DFT results

r²SCAN+rVV10 gives the zirconium tin selenide ZrSn3Se8 (P2/m) (remark: doubtful: it includes the strain energy of another functional's geometry) a formation energy of -0.7 eV/atom. BEEF-vdW gives Au3Te6BrCl2 (P1) a formation energy of -0.3 eV/atom. TM gives Y6SiS5 (C2/m) (remark: doubtful: it includes the strain energy of another functional's geometry) a formation energy of -2.0 eV/atom. r²SCAN+D3(BJ) predicts that the scandium zinc silicide Sc6Zn5Si (Cmmm) has a formation energy of -0.5 eV/atom. r2SCAN gives the Fe-Co-Al compound FeCo5Al6 (Cmmm) a formation energy of -0.5 eV/atom. r2SCAN gives Zr2Ni2Ag (P4/mbm) a formation energy of -0.4 eV/atom. BEEF-vdW predicts that La4Fe4Si3Ge5 (Cm) (remark: doubtful: it includes the strain energy of another functional's geometry) has a formation energy of -0.6 eV/atom. HSE06 predicts that the Mo-Co compound Mo3Co5 (Cmmm) has a formation energy of 0.6 eV/atom. HSE06 predicts that the titanium iron arsenide Ti4Fe2As3 (Amm2) (remark: doubtful: it includes the strain energy of another functional's geometry) has a formation energy of -0.7 eV/atom. r²SCAN+SOC predicts that the hafnium tantalum germanide HfTaGe (P4/nmm) has a formation energy of -0.6 eV/atom. rVV10 predicts that PbBi2Po4 (R-3m) has a formation energy of -0.2 eV/atom. PBEsol predicts that SrAuAs (P-6m2) has a formation energy of -0.9 eV/atom. vdW-DF-C09 gives Hf3ZnO (Cmcm) (remark: doubtful: it includes the strain energy of another functional's geometry) a formation energy of -1.3 eV/atom. r2SCAN predicts that V3Pt5 (Amm2) has a formation energy of -0.5 eV/atom. PBEsol predicts that the strontium calcium ruthenium oxide Sr3CaRu2O9 (P21/c) (remark: not the ground state) has a formation energy of -2.2 eV/atom. PET-MAD-S 1.6 (machine-learned potential) predicts that B19 WIr (Pmma) has a formation energy of -0.3 eV/atom. PBEsol gives In3GaB4As6Sb2 (P1) a formation energy of 0.2 eV/atom. r2SCAN predicts that Co3RhCu4Al8 (Imm2) has a formation energy of -0.5 eV/atom. LDA gives V2CuGa (P21/m) (remark: doubtful: it includes the strain energy of another functional's geometry) a formation energy of -0.1 eV/atom. PET-OMat-S (machine-learned potential) predicts that Mn6SiGe3 (R3m) has a formation energy of -0.2 eV/atom. PBEsol gives the molybdenum arsenide Mo2As3 (P21/m) a formation energy of -0.3 eV/atom. BEEF-vdW predicts that PtPd2Te3Se3 (P3m1) (remark: doubtful: it includes the strain energy of another functional's geometry) has a formation energy of -0.3 eV/atom. PBEsol gives Sc4Te5Se (C2) a formation energy of -1.3 eV/atom. PBEsol gives YbNi2B2C (I4/mmm) a formation energy of -0.5 eV/atom.